Computed values

Formula & Space group & Method & Result \\
\hline
Zr3MoC4 & R-3m & r2SCAN meta-GGA & C33 486.9 GPa; C44 195.1 GPa; isotropic Poisson ratio (VRH) 0.213; speed of sound (longitudinal, polycrystalline) 8.428 km s⁻¹; polycrystalline transverse sound velocity 5.091 km s⁻¹; elastic Debye temperature θ$_{D}$ 726.3 K \\
Ag2MnCl4 & I-4 & TASK & hole conductivity effective mass (directional harmonic mean) 1.440 m₀; maximum local spin moment 4.509 μB \\